Crystal	Case	Method	Remark	Result
gaseous MnCp(C2H4)(CO)2	name: dicarbonyl(cyclopentadienyl)(ethylene)manganese	B2GP-PLYP-D3(BJ)//ωB97X-D3(BJ)	not checked against measurements; the double hybrid and the other functionals disagree	adiabatic ionization potential 7.85 eV
gaseous MoCl5(OSiMe3)	name: pentachloro(trimethylsiloxo)molybdenum	B2GP-PLYP-D3(BJ)//ωB97X-D3(BJ)	not checked against measurements; the ion is at best metastable	adiabatic ionization potential 9.24 eV
gaseous BCl2(NC4H8)	name: dichloro(pyrrolidino)borane	CCSD(T)//ωB97X-D3(BJ)	not checked against measurements	adiabatic ionization potential 8.94 eV
gaseous MnBr(CO)3	name: bromotricarbonylmanganese	CCSD(T)//ωB97X-D3(BJ)	not checked against measurements; a large triples correction	adiabatic ionization potential 7.25 eV
gaseous OsF5	name: osmium pentafluoride	CCSD(T)//ωB97X-D3(BJ)	not checked against measurements	adiabatic ionization potential 11.29 eV; VEA 3.60 eV; adiabatic EA 4.23 eV; first VDE of the corresponding monoanion 4.98 eV
gaseous Co(SiH3)(CO)	name: carbonyl(silyl)cobalt	r2SCAN-D4//ωB97X-D3(BJ)	not checked against measurements	adiabatic IE with rearrangement upon ionization 7.48 eV
gaseous TeCl(NEt2)	name: chloro(diethylamido)tellurium	CCSD(T)//ωB97X-D3(BJ)	not checked against measurements; the ion is at best metastable	adiabatic ionization potential 7.69 eV
gaseous CrO2(OEt)	name: ethoxodioxochromium	ωB97M-V//ωB97X-D3(BJ)	not checked against measurements	adiabatic ionization potential 9.84 eV
gaseous NbF4(OtBu)	name: (tert-butoxo)tetrafluoroniobium	B2GP-PLYP-D3(BJ)//ωB97X-D3(BJ)	not checked against measurements	ionization energy (adiabatic, cation in loosely held pieces) 9.81 eV; VEA 0.38 eV; adiabatic EA 1.34 eV; first VDE of the corresponding monoanion 2.01 eV
gaseous MoCl5(NiPr2)	name: pentachloro(diisopropylamido)molybdenum	B2GP-PLYP-D3(BJ)//ωB97X-D3(BJ)	not checked against measurements; the ion is at best metastable	adiabatic IE with rearrangement upon ionization 8.23 eV
gaseous TeMe(NEt2)	name: (diethylamido)(methyl)tellurium	r2SCAN-D4//ωB97X-D3(BJ)	not checked against measurements; the ion is at best metastable	adiabatic ionization potential 6.73 eV
gaseous MnCp(NCMe)	name: (acetonitrile)(cyclopentadienyl)manganese	ωB97M-V//ωB97X-D3(BJ)	not checked against measurements	adiabatic IE with rearrangement upon ionization 5.27 eV
gaseous NbF4(NCMe)	name: (acetonitrile)tetrafluoroniobium	ωB97M-V//ωB97X-D3(BJ)	not checked against measurements	adiabatic ionization potential 6.90 eV
gaseous WCl2Br3	name: tribromodichlorotungsten	ωB97M-V//ωB97X-D3(BJ)	not checked against measurements	adiabatic ionization potential 8.59 eV; adiabatic EA 3.71 eV; first VDE of the corresponding monoanion 3.85 eV
gaseous YCl(NEt2)	name: chloro(diethylamido)yttrium	ωB97M-V//ωB97X-D3(BJ)	not checked against measurements	adiabatic IE with rearrangement upon ionization 5.44 eV